Computed values

TiTe3 in P21/m | r2SCAN+rVV10 | magnetic moment: 0.0 μB/atom
tetragonal Ru$_4$CsP$_3$(001) slab in P4/mmm | r2SCAN+rVV10 | surface energy: 0.5 J/m2